Task: estimate the r2SCAN+rVV10 result for C$_4$H$_5$CoN$_9$ [#14].
Answer: calculated E$_g$^dir 1.46 eV